Calculated properties

We ran HSE06 on Fe$_{4}$OF$_{7}$ in P2$_{1}$ and found that its sizes of the largest moments within atomic spheres (Fe) is 3.85 μB and its sizes of the largest moments within atomic spheres (O) is 0.18 μB.
When CeCmZr2O7 in Imma is calculated with HSE06, the sizes of the largest moments within atomic spheres (Cm) is 6.40 μB and the sizes of the largest moments within atomic spheres (Ce) is 0.93 μB.
We ran HSE06 on Fe$_{2}$(SeO$_{3}$)$_{3}$ in P6$_{3}$/m and found that its sizes of the largest moments within atomic spheres (Fe) is 4.00 μB.
We ran HSE06 on C$_{9}$H$_{12}$Cu$_{2}$N$_{8}$O$_{3}$ in P-1 and found that its sizes of the largest moments within atomic spheres (Cu) is 0.74 μB.
We ran HSE06 on C$_{10}$H$_{8}$CuN$_{2}$O$_{6}$V$_{2}$ in P-1 and found that its sizes of the largest moments within atomic spheres (Cu) is 0.74 μB.
We ran HSE06 on Y$_{3}$NiSe$_{2}$ in Immm and found that its sizes of the largest moments within atomic spheres (Ni) is 0.24 μB and its sizes of the largest moments within atomic spheres (Y) is 0.22 μB.
We ran HSE06 on BaSrRhO$_{3}$ in C2/m and found that its sizes of the largest moments within atomic spheres (Rh) is 0.60 μB and its sizes of the largest moments within atomic spheres (O) is 0.27 μB.
We ran HSE06 on Ba7Ir6O19 in C2/m and found that its sizes of the largest moments within atomic spheres (Ir) is 0.51 μB and its sizes of the largest moments within atomic spheres (O) is 0.12 μB.
We ran HSE06 on Ba$_{3}$NbO$_{6}$ in P1 and found that its sizes of the largest moments within atomic spheres (O) is 0.55 μB.
When Li$_{2}$CrCl$_{4}$ in C2/m is calculated with HSE06, the sizes of the largest moments within atomic spheres (Cr) is 3.45 μB.
We ran HSE06 on NH$_{4}$Fe(HPO$_{3}$)$_{2}$ in P6$_{3}$mc and found that its sizes of the largest moments within atomic spheres (Fe) is 4.12 μB.
When Cs2IrCl4F2 in C2/m is calculated with HSE06, the sizes of the largest moments within atomic spheres (Ir) is 0.52 μB.
When Co2PdGe2 in P4/mbm is calculated with HSE06, the sizes of the largest moments within atomic spheres (Co) is 1.29 μB.
We ran HSE06 on InV2Cl6 in P-31m and found that its sizes of the largest moments within atomic spheres (V) is 2.42 μB and its sizes of the largest moments within atomic spheres (In) is 0.29 μB.
We ran HSE06 on sidorenkite (Na$_{3}$Mn(CO$_{3}$)(PO$_{4}$)) and found that its sizes of the largest moments within atomic spheres (Mn) is 4.21 μB.
We ran HSE06 on Tl$_{2}$MnSnF$_{6}$ in R-3 and found that its sizes of the largest moments within atomic spheres (Mn) is 4.27 μB.